{"compound": "tetragonal ZrSiO4", "space_group": "#141", "system": "V_Si–F_O pair, charge 0, spin 1/2, about Cs symmetry, nucleus: O with 1 O at 1.31 Å and 2 Zr at 2.17 to 2.84 Å, with the most spin, mean of 2 alike", "method": "PBEsol on HSE06 geometries", "isotropic ¹⁷O hyperfine coupling a [MHz]": -17.6, "axial ¹⁷O hyperfine coupling b (A∥ = a + 2b) [MHz]": -81.3, "quadrupole coupling eQVzz/h of ¹⁷O [MHz]": -13.2, "net spin on the atom (in its Voronoi cell) [electrons]": 0.485}